{"formula": "Ca₂NiIr₄Ge₃", "sg": "P4̄m2", "xc": "r²SCAN", "product of resistivity and electron mean free path along the least favourable axis [×10⁻¹⁶ Ω m²]": 30.3, "spin polarization P of the electric current [%]": -11}
{"formula": "Y₆Ir₂Ge", "sg": "Immm", "xc": "r²SCAN", "product of resistivity and electron mean free path along the least favourable axis [×10⁻¹⁶ Ω m²]": 50.6}
{"formula": "Ca₃Pd₂Sn₇", "sg": "Cmmm", "xc": "r²SCAN", "product of resistivity and electron mean free path along the least favourable axis [×10⁻¹⁶ Ω m²]": 36.4}
{"formula": "La2PdCu", "sg": "Amm2", "xc": "r²SCAN", "product of resistivity and electron mean free path along the least favourable axis [×10⁻¹⁶ Ω m²]": 16.5}
{"formula": "CaInSnBi", "sg": "Pmmm", "xc": "r2SCAN+rVV10", "product of resistivity and electron mean free path along the least favourable axis [×10⁻¹⁶ Ω m²]": 14.4}
{"formula": "CuAuF4", "sg": "I4/mcm", "xc": "r²SCAN", "product of resistivity and electron mean free path along the least favourable axis [×10⁻¹⁶ Ω m²]": 171, "spin polarization P of the electric current [%]": 100}
{"formula": "FePd2Te6", "sg": "C2/m", "xc": "r2SCAN+rVV10", "product of resistivity and electron mean free path along the least favourable axis [×10⁻¹⁶ Ω m²]": 26.0}
{"formula": "CaSc", "sg": "P4/nmm", "xc": "r²SCAN", "product of resistivity and electron mean free path along the least favourable axis [×10⁻¹⁶ Ω m²]": 72.0, "spin polarization P of the electric current [%]": -46}
{"formula": "Mg₃Pt₃Ga₂", "sg": "P6₃/mcm", "xc": "r²SCAN", "product of resistivity and electron mean free path along the least favourable axis [×10⁻¹⁶ Ω m²]": 18.5}
{"formula": "Ti₄VRu₃", "sg": "Pmmm", "xc": "r²SCAN", "product of resistivity and electron mean free path along the least favourable axis [×10⁻¹⁶ Ω m²]": 24.1}
{"formula": "SrGaAs", "sg": "Pnma", "xc": "r2SCAN+rVV10", "product of resistivity and electron mean free path along the least favourable axis [×10⁻¹⁶ Ω m²]": 681}
{"formula": "Nb₂NiSi₂", "sg": "Immm", "xc": "r²SCAN", "product of resistivity and electron mean free path along the least favourable axis [×10⁻¹⁶ Ω m²]": 39.8}